Calculated properties

monoclinic CuBi2S4 (C2/m, No. 12) was studied in PBEsol+DMFT, where its max. long-lived d moment (PM state) equals 0.085 μB, its instantaneous d-shell moment (maximum over sites) equals 0.482 μB and its quasiparticle mass enhancement 1/Z equals 1.033.
A Bi-on-Sb substitution in hexagonal Mn2AsSb (P-6m2, No. 187) (25% Bi substitution) was studied in PBEsol+DMFT, where its max. long-lived d moment (PM state) equals 2.778 μB and its instantaneous d-shell moment (maximum over sites) equals 3.100 μB.
A (001) film of Rh2Ni3 (about 13 Å thick ({110} on the underlying cubic axes)) was studied in PBEsol+DMFT, where its max. long-lived d moment (PM state) equals 0.510 μB, its instantaneous d-shell moment (maximum over sites) equals 1.256 μB and its quasiparticle mass enhancement 1/Z equals 1.824.
Within PBEsol+DMFT, Li substituting for Ga in MnRh2Ga (P4/mmm) (1 in 8) is found to have a max. long-lived d moment (PM state) of 3.864 μB and an instantaneous d-shell moment (maximum over sites) of 3.987 μB.
Within PBEsol+DMFT, the (110) surface of TiVO4 (C2221) (4.6 Å film) is found to have a max. long-lived d moment (PM state) of 0.899 μB and an instantaneous d-shell moment (maximum over sites) of 1.578 μB.
Within PBEsol+DMFT, monoclinic Rb2NbBr2I4 (C2/m, No. 12) is found to have a max. long-lived d moment (PM state) of 0.987 μB and an instantaneous d-shell moment (maximum over sites) of 1.724 μB.
Y substituting for V in VPt3 (Pm-3m) (1 in 8) was studied in PBEsol+DMFT, where its max. long-lived d moment (PM state) equals 1.374 μB and its instantaneous d-shell moment (maximum over sites) equals 2.226 μB.
Within PBEsol+DMFT, Pt substituting for Fe in Sc3FeC3 (Cmcm) (1 in 4) is found to have a max. long-lived d moment (PM state) of 0.671 μB and an instantaneous d-shell moment (maximum over sites) of 1.820 μB.
Within PBEsol+DMFT, hexagonal Fe6SiGe2 (10-10) (P-62m, No. 189) (11.2-Å-thick slab) is found to have a max. long-lived d moment (PM state) of 2.220 μB and an instantaneous d-shell moment (maximum over sites) of 2.544 μB.
Within PBEsol+DMFT, the (001) surface of Sc2TiO5 (Cmcm) (5.0 Å film) is found to have a max. long-lived d moment (PM state) of 0.026 μB and an instantaneous d-shell moment (maximum over sites) of 1.183 μB.
An Al-on-Sc substitution in monoclinic ScNbO4 (C2/m, No. 12) (1 out of 6) was studied in PBEsol+DMFT, where its max. long-lived d moment (PM state) equals 0.030 μB and its instantaneous d-shell moment (maximum over sites) equals 1.370 μB.
Within PBEsol+DMFT, an Y-on-Ti substitution in Cu3Au-type TiIr3 (1 out of 8) is found to have a max. long-lived d moment (PM state) of 0.064 μB and an instantaneous d-shell moment (maximum over sites) of 1.566 μB.
cubic Pd2P (Fm-3m, No. 225) was studied in PBEsol+DMFT, where its max. long-lived d moment (PM state) equals 0.029 μB, its instantaneous d-shell moment (maximum over sites) equals 0.800 μB and its quasiparticle mass enhancement 1/Z equals 1.043.
Within PBEsol+DMFT, a Mg-on-Nb substitution in 1T-NbS2 (P-3m1, No. 164) (25% Mg substitution) (remark: doubtful: differences from other cells or methods may come from unequal k-meshes, smearings or other settings) is found to have a max. long-lived d moment (PM state) of 0.100 μB and an instantaneous d-shell moment (maximum over sites) of 1.647 μB.
Within PBEsol+DMFT, Mg2V2O7 (P-1) is found to have a max. long-lived d moment (PM state) of 0.075 μB and an instantaneous d-shell moment (maximum over sites) of 1.468 μB.
Within PBEsol+DMFT, BaMnPF (P4/nmm) is found to have a max. long-lived d moment (PM state) of 2.153 μB and an instantaneous d-shell moment (maximum over sites) of 2.768 μB.
The (10-10) surface of Sc3FeIn3Ge2 (P-62m) (6.1 Å film) was studied in PBEsol+DMFT, where its max. long-lived d moment (PM state) equals 1.659 μB, its instantaneous d-shell moment (maximum over sites) equals 2.186 μB and its quasiparticle mass enhancement 1/Z equals 2.923.
tetragonal DyNi2Ge2 (I4/mmm, No. 139) was studied in PBEsol+DMFT, where its max. long-lived d moment (PM state) equals 0.086 μB and its instantaneous d-shell moment (maximum over sites) equals 0.988 μB.
monoclinic TaCrB2 (Pm, No. 6) was studied in PBEsol+DMFT, where its max. long-lived d moment (PM state) equals 0.259 μB, its instantaneous d-shell moment (maximum over sites) equals 1.874 μB and its quasiparticle mass enhancement 1/Z equals 1.195.
Within PBEsol+DMFT, monoclinic Sc2FeC2 (001) (C2/m, No. 12) (10.8-Å-thick slab) is found to have a max. long-lived d moment (PM state) of 0.704 μB, an instantaneous d-shell moment (maximum over sites) of 1.851 μB and a quasiparticle mass enhancement 1/Z of 1.537.
Within PBEsol+DMFT, Cr2Se3 (P-31c) is found to have a max. long-lived d moment (PM state) of 3.128 μB and an instantaneous d-shell moment (maximum over sites) of 3.380 μB.
NiHgF6 (R-3) was studied in PBEsol+DMFT, where its max. long-lived d moment (PM state) equals 0.039 μB and its instantaneous d-shell moment (maximum over sites) equals 1.107 μB.
The (100) surface of Zr2Rh2Au (P4/mbm) (3.7 Å film) was studied in PBEsol+DMFT, where its max. long-lived d moment (PM state) equals 0.135 μB, its instantaneous d-shell moment (maximum over sites) equals 1.244 μB and its quasiparticle mass enhancement 1/Z equals 1.076.
Within PBEsol+DMFT, Fe2Co (P-3m1) is found to have a max. long-lived d moment (PM state) of 2.278 μB and an instantaneous d-shell moment (maximum over sites) of 2.597 μB.
Within PBEsol+DMFT, a Si-on-Fe substitution (site 1 of 3) in rhombohedral FeGa (R-3m, No. 166) (1 out of 13) is found to have a max. long-lived d moment (PM state) of 1.267 μB and an instantaneous d-shell moment (maximum over sites) of 2.065 μB.
A P-on-N substitution (site 3 of 4) in trigonal NbW4CN4 (P3m1, No. 156) (25% P substitution) was studied in PBEsol+DMFT, where its max. long-lived d moment (PM state) equals 0.088 μB and its instantaneous d-shell moment (maximum over sites) equals 1.692 μB.
Within PBEsol+DMFT, a Mn-on-Ir substitution in rhombohedral IrPtTe6 (R-3, No. 148) (1 out of 4) is found to have a max. long-lived d moment (PM state) of 2.693 μB and an instantaneous d-shell moment (maximum over sites) of 3.058 μB.
Within PBEsol+DMFT, TiNb2C (P63/mmc) is found to have a max. long-lived d moment (PM state) of 0.307 μB, an instantaneous d-shell moment (maximum over sites) of 1.698 μB and a quasiparticle mass enhancement 1/Z of 1.182.
A neutral Sn vacancy in Fe6AlSn (P4/mmm) (32-atom cell) was studied in PBEsol+DMFT, where its max. long-lived d moment (PM state) equals 2.266 μB and its instantaneous d-shell moment (maximum over sites) equals 2.580 μB.
alpha-MoB2 was studied in PBEsol+DMFT, where its max. long-lived d moment (PM state) equals 0.143 μB and its instantaneous d-shell moment (maximum over sites) equals 1.744 μB.
A Be-on-Ni substitution in L12 Ni3Fe (Pm-3m, No. 221) (1 out of 24) was studied in PBEsol+DMFT, where its max. long-lived d moment (PM state) equals 2.499 μB and its instantaneous d-shell moment (maximum over sites) equals 2.724 μB.
A neutral missing Cu atom in cubic CrPt6Cu (Fm-3m, No. 225) (32-site supercell) was studied in PBEsol+DMFT, where its max. long-lived d moment (PM state) equals 3.702 μB and its instantaneous d-shell moment (maximum over sites) equals 3.904 μB.